DFT results

r²SCAN gives RbLaCr2O8 in P4/nnc a conduction-band effective mass parallel to the ab plane of 2.5 m_e and an electron effective mass along c of 1.7 m_e.

r²SCAN gives CsHgAlF6 in Imma a compression modulus of 42 GPa.

r²SCAN+rVV10 predicts that NaYIn2Br6 in R3 has an energy offset between the first and second valence bands of 0.02 eV.

HSE predicts that Bi3O3(PO4) in C2/m has a calculated VBM–CBM gap of 3.52 eV.

r²SCAN predicts that Ba6Ca2Ru3TaO18 in P3m1 has a ρ_calc of 6.21 g/cc.

HSE gives Cs2MgBr4 in I4/mmm a calculated smallest direct band-gap energy Eg,dir of 5.23 eV and a calculated band-gap energy (incl. SOC) of 4.93 eV.

r²SCAN+rVV10 predicts that tin-119 Mössbauer spectra of PtSn5Se4 in I4/mmm has a mean IS (vs. CaSnO3 or SnO2) of 3.17 mm/s.

r²SCAN gives CsRb(BH4)2 in R-3m an E_hull of 2 meV per atom, a cohesive energy Ec of 3.16 eV atom⁻¹ and a ρ_calc of 2.27 g/cc.